Mg3Ir2Al (Fd-3m, No. 227) was studied in r2SCAN, where its Ir quadrupolar coupling constant CQ (absolute value) equals 273 MHz and its highest NQR transition frequency for Ir equals 136 MHz.
Ni2IrInB (P4/mmm, No. 123) was studied in r2SCAN, where its Ir quadrupolar coupling constant CQ (absolute value) equals 468 MHz and its highest NQR transition frequency for Ir equals 234 MHz.